{"compound": "CaCr2Se4", "space_group": "P2/m", "method": "r2SCAN meta-GGA", "elastic constant (C46) [GPa]": 11.4}